Calculated properties

Task: estimate the HSE06-D3(BJ)//r2SCAN+rVV10 result for the reaction Al(CH3)2* + F* → Al vacancy + AlF(CH3)2(g) at a top Al atom (originally bonded to 2 O and 2 F) on amorphous Al2O3 with 7.2 F/nm² (periodic surface cell, 1.11 nm² in area) (remark: not checked against measurements; a state may be metastable; one patch of a glass that a learned potential made; the surface is metastable, as it has a lower form).
Answer: etch product desorption energy 2.73 eV

Task: estimate the PBE0-D3(BJ)//ωB97X-D3(BJ) result for the gas-phase dissociative ionization e⁻ + SiHFBrI → SiHBrI + F⁺ + 2 e⁻ (remark: not checked against measurements).
Answer: thermochemical threshold Eth(0 K) 23.56 eV

Q: What does PBE0-D3(BJ)//ωB97X-D3(BJ) give for gaseous Ru(EtCp)Me(CO)2 (name: dicarbonyl(ethylcyclopentadienyl)(methyl)ruthenium) (remark: not checked against measurements)?
A: The vertical ionization energy is 8.03 eV, the AIE is 7.60 eV, the adiabatic EA is 0.16 eV and the anion vertical detachment energy is 1.04 eV.

Q: What does r2SCAN + T-matrix and Boltzmann transport give for Ge substituting for Al in wurtzite AlN [P63mc, No. 186] (charge state -1, free-carrier scattering neglected, defect concentration 1 × 10²⁰ cm⁻³, directionally averaged) (remark: this method missed its lab check on dopants that give free carriers; the defect's scattering is probably a little low)?
A: The κL (300 K, boundary MFP 20 nm) is 26.5 W/m·K, the κL (300 K, boundary MFP 100 nm) is 50.3 W/m·K and the κL (300 K, boundary MFP 1000 nm) is 71.6 W/m·K.

Q: What does r2SCAN+rVV10 give for a free-standing (112) film of 8 cation layers cut from tetragonal (P42/nmc) HfO2 (indexed on a 3.6 × 3.6 × 5.2 Å cell, with 3 HF taken up on each face per 36 Å² cell) (remark: not checked against measurements; it may have no barrier to the lower form; only metastable)?
A: The interlayer separation Δz between cation planes 1 and 2 (plane 1 at the surface, two-face average) is 1.709 Å, the interlayer separation Δz between cation planes 2 and 3 (plane 1 at the surface, two-face average) is 1.917 Å, the interlayer separation Δz between cation planes 3 and 4 (plane 1 at the surface, two-face average) is 1.796 Å and the interlayer separation Δz between cation planes 4 and 5 (plane 1 at the surface, two-face average) is 1.840 Å.

Q: What does harmonic transition-state theory on r2SCAN+rVV10//rev-vdW-DF2 give for the reaction CNH2* → CNH* + H* on Al/Co-terminated CoAl(110) (remark: the same calculation in rev-vdW-DF2 missed its lab check on barriers; the slab's lower magnetic state isn't used)?
A: The log10 of the forward rate coefficient in s⁻¹ at 200 °C is 0.0, the log10 of the forward rate coefficient in s⁻¹ at 300 °C is 2.3, the log10 of the forward rate coefficient in s⁻¹ at 400 °C is 3.9 and the log10(k_rev/s⁻¹) at 300 °C, per site at unit coverages is -0.5.

Q: What does optB88-vdW//rev-vdW-DF2 give for the reaction CH3CHC(O)CHCHCHC* + O* → CH2CHC(O)CHCHCHC* + OH* on Rh(111) (remark: not checked against measurements)?
A: The reaction energy at infinite separation of the adsorbed species is 0.21 eV.

Task: estimate the r2SCAN+rVV10//rev-vdW-DF2 result for the reaction Al(iPr-amd)(C2H5)* → Al(iPr-amd)* + C2H5* on Al-terminated θ-CuAl2(001) (iPr-amd: N,N'-diisopropylacetamidinate) (remark: this method puts whole depositions too far uphill).
Answer: reaction energy at infinite separation of the adsorbed species 0.15 eV

Q: What does r2SCAN ΔSCF on r2SCAN+rVV10 geometries give for a surface Ta atom (bonded to H and 5 N; 0.5 Å below the adsorbate-free surface's top heavy atom) beside reacted AsH3 (split into AsH2 (on Ta) and H (on Ta)) on uncovered, distorted (100) face of TaN in its cubic phase (adsorption density 0.65 nm⁻²) (remark: its lab check passed, but had no case like this; the thin slab distorts; the surface is metastable, as it has a lower form; the slab is probably too thin, so it may be 0.4 eV off; other products may be lower)?
A: The ΔBE(Ta 4f7/2) vs. the substrate peak is -0.16 eV, the initial-state contribution to the substrate-referenced tantalum 4f7/2 binding-energy shift is -0.32 eV and the final-state (screening) contribution to the Ta 4f7/2 binding energy shift from the substrate line is 0.16 eV.

Task: estimate the LAK on r2SCAN geometries result for an In atom (neighbours O at 2.10, 2.15, 2.17, 2.20, 2.21 and 2.21 Å; nearest metal Zn at 2.93 Å; 4.2 Å from the defect) at interstitial H (charge 0; as H on metal; nearest metals Zn at 1.7 Å, In at 2.6 Å, In at 2.7 Å, Zn at 3.0 Å and Ga at 3.0 Å) in amorphous indium gallium zinc oxide with an atomic ratio of In:Ga:Zn = 3:1:2 (remark: a learned potential made the glass; the structure isn't a minimum in HSE06; the isotropic part lacks core polarization; this form is never the stable one in HSE06).
Answer: A_iso(¹¹⁵In) 16.6 MHz, principal ¹¹⁵In hyperfine coupling constant of least magnitude 13.3 MHz, principal value of A(¹¹⁵In) with the second-largest magnitude 13.8 MHz and principal value of A(¹¹⁵In) with the largest magnitude 22.7 MHz

Q: What does DFT-r2SCAN give for an extra Ba atom in amorphous Al2O3 (charge +2, mean over cells) (remark: not checked against measurements; a learned potential made the glass; a lower path may be missing)?
A: The Em for migration 10 Å away from the lowest-energy site is 5.58 eV.

Task: estimate the CCSD(T)//ωB97X-D3(BJ) result for gas-phase MoSCl4 fragmenting into MoCl4 and atomic sulfur (remark: not checked against measurements; some of this molecule's thresholds have a large triples correction).
Answer: bond dissociation energy D_0 2.93 eV

Task: estimate the scalar-relativistic MP2 result for a pair of neutral Ca and Bi atoms in vacuum (lowest electronic state found, relative to the separated-atom limit) (remark: not checked against measurements; lacks spin-orbit coupling, which matters here).
Answer: pair potential V(r) at r = 1.8 Å 10.93 eV, pair potential V(r) at r = 2 Å 5.229 eV and pair potential V(r) at r = 2.2 Å 2.365 eV

Q: What does r2SCAN with half a core hole give for an O atom (neighbours Zn at 1.94 Å (which has 4 O), Ga at 2.06 Å (5 O), Zn at 2.12 Å (5 O), In at 2.30 Å (5 O); 3.25 Å from the defect) at an O vacancy (charge 0; the missing O was bonded to 3 In and 1 Zn; nearest metals In at 1.8 Å, Zn at 1.8 Å, In at 2.5 Å, In at 3.1 Å and Zn at 3.6 Å) in amorphous indium gallium zinc oxide with an atomic ratio of In:Ga:Zn = 4:2:3 (broadened by 1 eV, energy scale aligned to the experimental peak of ZnO) (remark: not checked against measurements; a learned potential made the glass)?
A: The O K-edge XANES peak height (absolute cross section, peak 1 of 2) is 1.26 Mb and the O K-edge absorption cross section at the 2nd of 2 peaks is 0.62 Mb.

Task: estimate the LDA on r2SCAN+rVV10 geometries result for Si substituting for Hf at the 180° domain wall on (110) in ferroelectric orthorhombic (Pca2_1) Hf0.5Zr0.5O2 (with the tetragonal pattern reversed and the polar layers in register, cations ordered in planes that alternate along c, charge 0, defect at (0.5, 0.5, 0) of the non-polar parent's cell, one defect per 74 Å² of wall, wall moving with oxygen crossing the cation plane) (remark: not checked against measurements; depends on the cell's width).
Answer: energy barrier for moving the defect-free domain wall over the same wall area 0.257 eV

Q: What does HSE06 on r2SCAN geometries give for an O atom (neighbours Zn at 1.99 Å (which has 4 O), Zn at 2.01 Å (4 O), Zn at 2.02 Å (4 O), In at 2.05 Å (5 O); 2.55 Å from the defect) at an O vacancy (charge +1; the missing O was bonded to 2 In and 1 Zn; nearest metals Zn at 1.7 Å, In at 2.1 Å, In at 2.1 Å, Zn at 2.9 Å and Zn at 3.2 Å) in amorphous In-Zn mixed oxide with a molar In-to-Zn ratio of 1:2 (remark: a learned potential made the glass; this form is never the stable one in HSE06)?
A: The s-orbital spin population in the atom's PAW sphere is 0.003 electrons and the p-orbital spin population in the atom's PAW sphere is 0.045 electrons.